compound	symmetry	functional	calculated fundamental gap including spin–orbit effects [eV]
SrPt2Zn2	I4/mmm	r2SCAN	0.00
ScPdAuSn	F-43m	r2SCAN	0.00
Sr2AgAu4Sn3	P-4m2	r2SCAN	0.00
LaCo2Sn2	P4/nmm	r2SCAN	0.00
Y2Ir5P2	P4/mmm	r2SCAN	0.00
ordered LaPdSb0.5As0.5	P-6m2	HSE06	0.00
Li2YbSnO4	Imm2	r2SCAN	0.00
Cu2Au4Zn3	C2/m	r2SCAN	0.00
Sc4FeTe	C2/c	r2SCAN	0.00
HfTiPd6	P4/mmm	r2SCAN	0.00
Y2Pt4CuSb3	P-4m2	r2SCAN	0.00
Ba2GaSnN	P21/m	r2SCAN+rVV10	0.00